First-principles data

DFT (r2SCAN) gives Fe$_{3}$Ir (space group No. 194) a shortest Fe–Fe bond length of 2.58 Å and a shortest Fe–Ir distance of 2.59 Å.
DFT (r2SCAN) gives CuHfF$_{6}$ (space group No. 225) a shortest Hf–F distance of 2.00 Å and a shortest Cu–F distance of 2.01 Å.
DFT (r2SCAN) predicts that NbCr$_{3}$Ga$_{2}$C$_{2}$ (space group No. 156) has a shortest Cr–C distance of 1.98 Å, a shortest Nb–C distance of 2.21 Å and a shortest Cr–Ga distance of 2.71 Å.
DFT (r2SCAN) predicts that Cs$_{3}$Mg$_{2}$CoH$_{9}$ (space group No. 12) has a shortest Co–H distance of 1.60 Å, a shortest Mg–H distance of 1.94 Å and a shortest Cs–H distance of 2.91 Å.
r²SCAN+rVV10 predicts that C$_{4}$H$_{8}$CuF$_{2}$N$_{2}$O$_{2}$ (space group No. 14) has a shortest H–O distance of 0.99 Å, a shortest H–C distance of 1.08 Å, a shortest N–C distance of 1.33 Å, a shortest H–F distance of 1.57 Å and a shortest Cu–F distance of 1.95 Å.
r²SCAN+rVV10 predicts that Rb$_{3}$Y$_{2}$HfS$_{6}$ (space group No. 12) has a shortest Hf–S distance of 2.60 Å, a shortest Y–S distance of 2.75 Å and a shortest Rb–S distance of 3.22 Å.
DFT (r2SCAN) gives HfNbGa (space group No. 129) a shortest Nb–Nb bond length of 2.71 Å, a shortest Nb–Ga distance of 2.79 Å and a shortest Hf–Ga distance of 2.80 Å.
DFT (r2SCAN) gives KSr$_{2}$RuO$_{5}$ (space group No. 71) a shortest Ru–O distance of 1.94 Å, a shortest Sr–O distance of 2.45 Å and a shortest K–O distance of 2.98 Å.
DFT (r2SCAN) gives CuAlSi (space group F-43m) a shortest Cu–Al distance of 2.43 Å and a shortest Cu–Si distance of 2.43 Å.
r²SCAN+rVV10 predicts that C$_{5}$H$_{3}$NO$_{5}$ (space group No. 15) has a shortest H–O distance of 1.02 Å, a shortest C–H distance of 1.08 Å, a shortest C–O distance of 1.23 Å and a shortest O–N distance of 1.23 Å.
r²SCAN+rVV10 predicts that CsKSnSeS$_{2}$ (space group No. 12) has a shortest Sn–S distance of 2.34 Å, a shortest Sn–Se distance of 2.46 Å, a shortest K–S distance of 3.11 Å and a shortest Cs–S distance of 3.53 Å.
DFT (r2SCAN) predicts that LaRhPtGe$_{2}$ (space group No. 129) has a shortest Rh–Ge distance of 2.50 Å, a shortest Pt–Ge distance of 2.53 Å and a shortest La–Pt distance of 3.28 Å.
r²SCAN+rVV10 predicts that Rb$_{3}$Y$_{2}$TiTe$_{6}$ (space group No. 12) has a shortest Ti–Te distance of 2.90 Å, a shortest Y–Te distance of 3.08 Å and a shortest Rb–Te distance of 3.56 Å.
r²SCAN+U+rVV10 gives NaCuCo2Cl6 (space group C2/c) a shortest Cu–Cl distance of 2.23 Å, a shortest Co–Cl distance of 2.27 Å and a shortest Na–Cl distance of 2.70 Å.
DFT (r2SCAN) gives Y$_{2}$Fe$_{3}$Rh (space group No. 194) a shortest Fe–Fe bond length of 2.59 Å, a shortest Fe–Rh distance of 2.67 Å and a shortest Y–Rh distance of 3.05 Å.
DFT (r2SCAN) predicts that Mg$_{2}$Ag$_{5}$Sn$_{2}$ (space group No. 38) has a shortest Mg–Ag distance of 2.78 Å, a shortest Ag–Sn distance of 2.80 Å and a shortest Ag–Ag bond length of 2.82 Å.